Computed values

## BiMgTaO6 (space group P-421m, tetragonal)
r2SCAN meta-GGA results
bulk modulus: 161 GPa

## ZrZnAs2 (space group Pmmn, orthorhombic)
r2SCAN meta-GGA results
bulk modulus: 106 GPa

## SrNi4B (space group Pnma, orthorhombic)
r2SCAN meta-GGA results
bulk modulus: 124 GPa

## MnPd15AsS15 (space group P1)
r2SCAN meta-GGA results
bulk modulus: 117 GPa

## Cs2Ag2TiTe4 (space group P42/mcm)
r²SCAN+rVV10 results
bulk modulus: 24 GPa

## CaMgBe2Te4 (space group I-4, tetragonal)
r²SCAN+rVV10 results
bulk modulus: 39 GPa

## Sc2Zr10Ga4C7Br (space group P63/mmc)
r2SCAN meta-GGA results
bulk modulus: 136 GPa

## PaCo2Zn (space group Fm-3m, cubic)
r2SCAN meta-GGA results
bulk modulus: 135 GPa

## Hf3Ru4Bi (space group Im-3m, cubic)
r²SCAN+rVV10 results
bulk modulus: 197 GPa

## NaTi5O4 (space group P63/mmc, hexagonal)
r²SCAN+rVV10 results
bulk modulus: 170 GPa

## Ca5Ag2N4 (space group P4/ncc, tetragonal)
r2SCAN meta-GGA results
bulk modulus: 68 GPa

## ThSiSe (space group I4/mmm)
r2SCAN meta-GGA results
bulk modulus: 95 GPa